| crystal | system | method | result |
|---|---|---|---|
| gaseous CuCp(py)⁻ | doublet, anion of: (cyclopentadienyl)(pyridine)copper | ωB97X-D3(BJ) | center-to-ligand d_min(Cu–C) 2.122 Å; maximum Cu–C distance (central atom to ligand) 2.879 Å; Cu–N distance 1.899 Å; angle between the Cu–Cp centroid vector and the Cu–N bond 156 ° |
| gaseous CuCp(C2H4) | name: (cyclopentadienyl)(ethylene)copper | ωB97X-D3(BJ) | center-to-ligand d_min(Cu–C) 2.017 Å; maximum Cu–C distance (central atom to ligand) 2.215 Å; C2H4-Cu-Cp angle 180 degrees |